LAK on r2SCAN geometries predicts that 4H-SiC:Bi (P63mc, 0.781% of Si sites, [Bi] = 3.8×10²⁰ cm⁻³) (dopants: neutral and periodic, site: quasi-cubic, neighbors: 4 C, lattice: undoped r2SCAN, site symmetry: 3m, SOC: off) (remark: not checked against measurements; another form is close in energy, and other methods may prefer it; one dopant per cell can't show mixed charge states) has a free carriers per dopant in the host bands of 0.00.
LAK on r2SCAN geometries predicts that P63mc GaN containing 1.2×10²¹ cm⁻³ of Pb_Ga substitutional defects (2.78% of Ga sites) (periodically repeated neutral dopants, lattice constants fixed at the undoped r2SCAN values, no SOC) (remark: not checked against measurements; one dopant per cell can't show mixed charge states) has a free carriers per dopant in the host bands of 0.00.
HSE06 on r2SCAN geometries predicts that cerium-doped rutile GeO<sub>2</sub> (P42/mnm), 4.17% Ge-site substitution, 1.5×10²¹ cm⁻³ (periodic neutral dopants, r2SCAN lattice of the undoped material, dopant site symmetry mmm, SOC not included) (remark: not checked against measurements; another form is close in energy, and other methods may prefer it) has a free carriers per dopant in the host bands of 0.00 and a computed lowest unoccupied minus highest occupied band energy in the doped supercell over the k-point set of 3.981 eV.
LAK on r2SCAN geometries predicts that Se-doped 4H-SiC (P6₃mc, 3.0×10²¹ cm⁻³, 6.25% of Si sites substituted) (ordered array of neutral impurities on quasi-cubic (k) sites, 4 nearest-neighbor C, pure host's r2SCAN lattice, local symmetry C<sub>1h</sub>, spin-orbit coupling neglected) (remark: not checked against measurements; another form is close in energy, and other methods may prefer it; one dopant per cell can't show mixed charge states) has a free carriers per dopant in the host bands of 0.00.
LAK on r2SCAN geometries predicts that heavily doped InP (F-43m) with 3.12% substitution of P by Cl ([Cl] = 6.1×10²⁰ cm⁻³) (periodic array of neutral dopants, at the undoped r2SCAN+rVV10 lattice, site symmetry m, no spin-orbit coupling) (remark: not checked against measurements; the host is distorted throughout the cell; one dopant per cell can't show mixed charge states) has a free carriers per dopant in the host bands of 0.00.
r2SCAN gives heavily doped SiGe (F-43m) with 0.926% substitution of Ge by N ([N] = 2.2×10²⁰ cm⁻³) (neutral dopants periodically arranged in the ordered alloy, cell fixed to the undoped r2SCAN one, site point group 3m, spin-orbit interaction omitted) (remark: not checked against measurements; one dopant per cell can't show mixed charge states) a free carriers per dopant in the host bands of 0.00.
TASK on r2SCAN geometries predicts that Zn<sub>2</sub>SnO<sub>4</sub> (P<sub>4122</sub>) doped to 1.5×10²¹ cm⁻³ with Ge on the Zn sublattice (6.25% of sites) (charge-neutral periodic doping, site bonded to 4 oxygen atoms, cell fixed to the undoped r2SCAN lattice, dopant site symmetry 2, no spin-orbit interaction) (remark: not checked against measurements; another form is close in energy, and other methods may prefer it; one dopant per cell can't show mixed charge states) has a free carriers per dopant in the host bands of 0.00.
LAK on r2SCAN geometries gives cubic SrTiO<sub>3</sub> (Pm-3m) containing 2.1×10²¹ cm⁻³ substitutional Ge on Ti sites (12.5% site fraction) (periodically repeated neutral dopants, lattice constants fixed at the undoped r2SCAN values, no SOC) (remark: not checked against measurements) a free carriers per dopant in the host bands of 0.00.
HSE06 on r2SCAN geometries predicts that Ge:Pb (Fd-3m, [Pb] = 3.4×10²⁰ cm⁻³, 0.781% of Ge sites) (periodic neutral impurities, r2SCAN lattice of the undoped host, spin-orbit coupling neglected, conduction band minimum taken at the L point) (remark: not checked against measurements) has a free carriers per dopant in the host bands of 0.00.
LAK on r2SCAN geometries gives P63mc ZnO containing 1.2×10²¹ cm⁻³ of Mn_Zn substitutional defects (2.78% of Zn sites) (periodically repeated neutral dopants, lattice constants fixed at the undoped r2SCAN values, no SOC) (remark: not checked against measurements; one dopant per cell can't show mixed charge states) a free carriers per dopant in the host bands of 0.00.
HSE06 on r2SCAN geometries predicts that Ge:Ti (Fd-3m, [Ti] = 6.8×10²⁰ cm⁻³, 1.56% of Ge sites) (periodic neutral impurities, r2SCAN lattice of the undoped host, spin-orbit coupling neglected, conduction band minimum taken at the L point) (remark: not checked against measurements) has a free carriers per dopant in the host bands of 0.00.
LAK on r2SCAN geometries predicts that P63mc GaN containing 2.7×10²¹ cm⁻³ of Sb_N substitutional defects (6.25% of N sites) (periodically repeated neutral dopants, lattice constants fixed at the undoped r2SCAN values, no SOC) (remark: not checked against measurements) has a free carriers per dopant in the host bands of 0.00.
HSE06 on r2SCAN geometries predicts that 3C-SiC (F-43m) with Ti on 3.12% of the Si sites (1.5×10²¹ cm⁻³) (periodic array of neutral dopants, at the undoped r2SCAN lattice, no spin-orbit coupling) (remark: not checked against measurements) has a free carriers per dopant in the host bands of 0.00, a computed E<sub>g</sub> (undoped host) of 2.223 eV and a computed lowest unoccupied minus highest occupied band energy in the doped supercell over the k-point set of 2.325 eV.